DFT results

With rigid-ion Morse (force field), we obtain for Mg2ZrGeO6 (space group R3) a volume per atom of 10.9 Å³/atom.

Calculations on In4YSc3N8 (space group P3m1) with SevenNet-0 (machine-learned potential) yield a volume per atom of 15.7 Å³/atom.